Computed values

solid Ti(C9H19O4Si2)2(OSiMe3)2 (C9H19O4Si2 has SMILES C[Si](C)(C)OC(=O)C=C([O-])O[Si](C)(C)C), C2/c molecular solid, 2 f.u. in each primitive cell, hypothetical packing borrowed from the analogous zirconium compound by rev-vdW-DF2 (remark: this method missed its lab check on differences between like compounds; melting and decomposition are ignored; this method overstates metal-organics' vapor pressures, on average over tenfold; this functional's sublimation energies depend on the pseudopotentials) -> log10(p_vap/Pa) at 25 °C -3.1, log10(p_vap/Pa) at 75 °C 0.2, log10(p_vap/Pa) at 125 °C 2.6, log10(p_vap/Pa) at 175 °C 4.5, sublimation temperature at 1 Torr vapor pressure 387 K
solid Zr2(C8H13O3)2(OiPr)6 (C8H13O3 has SMILES CC([O-])=CC(=O)OC(C)(C)C), molecular crystal, SG P-1, 2 f.u./primitive cell by rev-vdW-DF2 (remark: this method missed its lab check on differences between like compounds; melting and decomposition are ignored; this method overstates metal-organics' vapor pressures, on average over tenfold; a very soft mode may overstate the entropy and pressure; this functional's sublimation energies depend on the pseudopotentials) -> log10(p_vap/Pa) at 125 °C -0.8, log10(p_vap/Pa) at 175 °C 1.8
solid Ni(C8H16N3S2)2 (C8H16N3S2 has SMILES CCN(CC)C([S-])=NC(=S)N(C)C), molecular crystal, SG P21/c, 2 f.u./primitive cell by rev-vdW-DF2 (remark: this method missed its lab check on differences between like compounds; melting and decomposition are ignored; this method overstates metal-organics' vapor pressures, on average over tenfold; a very soft mode may overstate the entropy and pressure; this functional's sublimation energies depend on the pseudopotentials) -> log10(p_vap/Pa) at 25 °C -16.6, log10(p_vap/Pa) at 275 °C 0.8, log10(p_vap/Pa) at 325 °C 2.5, log10(p_vap/Pa) at 375 °C 3.9, sublimation temperature at 1 Torr vapor pressure 587 K
solid Ag2(thd)2(PEt3)2, molecular crystal, space group P-1, 2 formula units per primitive cell by PBE0-D4//rev-vdW-DF2 (remark: the same calculation in rev-vdW-DF2 missed its lab check on differences between like compounds; melting and decomposition are ignored; this method overstates metal-organics' vapor pressures, on average over tenfold; a very soft mode may overstate the entropy and pressure) -> log10(p_vap/Pa) at 25 °C -3.8, log10(p_vap/Pa) at 125 °C 1.9, log10(p_vap/Pa) at 175 °C 3.8, log10(p_vap/Pa) at 225 °C 5.3, sublimation temperature at 1 Torr vapor pressure 402 K